GGA-PBEsol gives orthorhombic TiMoZrHfO₈ (P222) ([010] axis strained uniaxially by -0.8%) a magnetization M of 0.2 μB/atom. PBEsol+SOC predicts that monoclinic Ni-Ag-Au compound Ni₈AgAu (P2/m) has a magnetization M of 0.5 μB/atom. mBEEF predicts that tetragonal Hf-Mn-Pt compound Hf₂MnPt₉ (P4/mmm) (FM ordering) has a magnetization M of 0.4 μB/atom. Tersoff (force field) gives SC16 GaAs (Pa-3) (-4.5% uniaxial strain along [111], other dimensions held) an energy relative to the unstrained structure of 3.137 meV atom⁻¹ and a longitudinal stress in uniaxial tension (+) or compression (−) of -2.391 GPa. GGA-PBEsol predicts that Y2TiAg6 (P6/mmm) has a density of states N(E) averaged over approximately EF ± 0.2 eV of 0.930 states/eV per atom. rSCAN predicts that orthorhombic CaBF₅ (Pmn2₁) has a CBM effective mass of 0.78 m_0. r2SCAN+D3(BJ) gives trigonal La₂GeBr₂ (P3̄m1) (remark: doubtful) a harmonic average of the effective mass of holes over crystal directions of 0.966 m_0. GGA-PBEsol gives orthorhombic Au-Zn compound AuZn₂ (Immm) (remark: without LO-TO splitting) a highest optical phonon frequency at Γ of 175 cm-1.